First-principles data

Crystal, Symmetry, Case, Functional, Remark, Result
La2MoO6, P2_1/c, "Cr-for-Mo substitution, on 1 of 4 sublattice sites", DFT (r2SCAN), -, substitutional energy 2.52 eV
InNaSe2, R-3m, "(11-20) surface plane, 6.0 Å thick layer", PBE0@PBE, -, ionization potential (IP) 5.72 eV
CsCl-type MnNi, -, -, DFT (r2SCAN), -, D(E) averaged from about 0.4 eV below to about 0.4 eV above E_F 0.492 states/eV per atom; spin polarisation near the Fermi level -37.12 %; highest spin magnetic moment among all atomic sites 3.855 μB
Ga3Al5P6As2, Pm, "neutral As-on-P antisite (site 1 of 6), 32-atom cell", hybrid DFT (HSE06), -, calculated max. energy gap near E_F 2.054 eV; calculated highest occupied to lowest unoccupied eigenvalue gap 2.054 eV
CdGa4P4S, Cm, -, hybrid DFT (HSE06), -, average volume per atom 21.2 Å³/atom
hcp calcium metal, -, "(0001) surface plane, 12.8 Å thick layer", OFR2, -, E_surf 0.49 J m⁻²
Cu6TaTi2, P6/mmm, "(11-20) surface plane, 10.9 Å thick layer", HISS, -, vacuum work function 4.87 eV
VCr2Mn, I4/mmm, "(100) surface, 10.0 Å film", r2SCAN-L, doubtful: it includes the strain energy of another functional's geometry, E_surf 3.18 J m⁻²
Sr2CaI6, -, "neutral Ca vacancy in a sheet, 45-atom cell", hybrid DFT (HSE06), -, calculated max. energy gap near E_F 3.346 eV; calculated highest occupied to lowest unoccupied eigenvalue gap 1.579 eV; net spin magnetisation per cell 2 μB; highest spin magnetic moment among all atomic sites 0.417 μB
CdO8SnZn5, Immm, -, DFT (PBEsol), -, enthalpy of formation -1.36 eV atom⁻¹
perovskite GaO3Y, Pnma, "Al-for-Ga substitution, on 1 of 8 sublattice sites", r2SCAN+D3(BJ), -, calculated max. energy gap near E_F 5.018 eV; calculated highest occupied to lowest unoccupied eigenvalue gap 5.018 eV
MgLu2Ge2, P4/mbm, "(100) surface, 14.1 Å film", hybrid DFT (HSE06), -, vacuum work function 3.20 eV
Ag2CaS4Sn, I-42m, "(100) surface plane, 15.3 Å thick layer", hybrid DFT (HSE06), -, average nearest-neighbor distance ⟨d_NN⟩ 2.454 Å; slab thickness d between the centres of the outermost atoms 15.04 Å; smallest interatomic separation 2.370 Å
NiPt4V3, Pmmm, "neutral Pt vacancy (next to 4 Pt and 8 V), 32-atom supercell, elemental reference states", MACE-MPA-0 (machine-learned potential), -, formation energy E_f 2.66 eV
CdZn3O4, Pm, "neutral Zn vacancy (site 1 of 6), 32-atom cell, from the pure elements", hybrid DFT (HSE06), doubtful: it includes the strain energy of another functional's geometry, formation energy E_f 6.82 eV
β-magnesium molybdate, -, "Pb-for-Mo substitution (site 1 of 2), on 1 of 4 sublattice sites", hybrid DFT (HSE06), -, calculated highest occupied to lowest unoccupied eigenvalue gap 2.967 eV; net spin magnetisation per cell 2 μB; highest spin magnetic moment among all atomic sites 0.757 μB
Ba2GeP2, P2_1/c, -, hybrid DFT (HSE06), -, calculated electronic band gap 0.98 eV
Ir2O6Y, P-31m, "(11-20) surface plane, 10.4 Å thick layer", MS-B86bl, "not the ground state; doubtful: the cells may differ in a second way, such as a distortion that only some of them made, so their differences needn't come from the stated change", highest spin magnetic moment among all atomic sites 0.468 μB
In5N2P3, Cm, "neutral P self-interstitial, 30-atom supercell, elemental reference states", hybrid DFT (HSE06), doubtful: it includes the strain energy of another functional's geometry, formation energy E_f 2.66 eV
BaLi2Mg2Si2, R-3m, "Au-for-Li substitution, on 1 of 14 sublattice sites", BLYP, -, D(E) averaged from about 0.4 eV below to about 0.4 eV above E_F 0.166 states/eV per atom
ScI3, R-3, -, r2SCAN+D3(BJ)-ATM+SOC, -, average volume per atom 38.6 Å³/atom
As2Ge2Te5, P-3m1, "Zr-for-Te substitution (next to 3 As), on 1 of 20 sublattice sites", PBE0-1/3, doubtful, calculated max. energy gap near E_F 0.810 eV; calculated highest occupied to lowest unoccupied eigenvalue gap 0.810 eV
ZnC4H2O4, C2/c, "P-for-C substitution (next to 1 H), on 1 of 16 sublattice sites", DD-r2SCANH, doubtful, calculated max. energy gap near E_F 4.705 eV
CuFeSb, P4/nmm, "(100) surface, 5.8 Å film", DFT (r2SCAN), -, net magnetic moment μ 0.95 μB/atom